## carbon nitride (P1, triclinic)
r²SCAN+rVV10 results
first-step gravimetric O$_2$ capacity: 104.3 %

## Cs$_3$(N$_3$)Se (P$\bar{4}$2$_1$m, tetragonal)
r2SCAN meta-GGA results
first-step gravimetric O$_2$ capacity: 9.2 %

## orthorhombic germanium monosulfide
r²SCAN+rVV10 results
first-step gravimetric O$_2$ capacity: 15.3 %

## RbGaS$_3$ (P2$_1$/c, monoclinic)
r2SCAN meta-GGA results
first-step gravimetric O$_2$ capacity: 8.5 %

## SrReN$_3$ (R3m, rhombohedral)
r2SCAN meta-GGA results
first-step gravimetric O$_2$ capacity: 5.1 %

## ordered CuAs$_{0.5}$P$_{1.5}$ (P$\bar{1}$, triclinic)
r2SCAN meta-GGA results
first-step gravimetric O$_2$ capacity: 27.1 %

## K$_2$NbRhP$_2$ (Ibam, orthorhombic)
r²SCAN+rVV10 results
first-step gravimetric O$_2$ capacity: 1.4 %

## tetraphosphorus hexasulfide (P2$_1$/m, monoclinic)
r²SCAN+D4 results
first-step gravimetric O$_2$ capacity: 7.2 %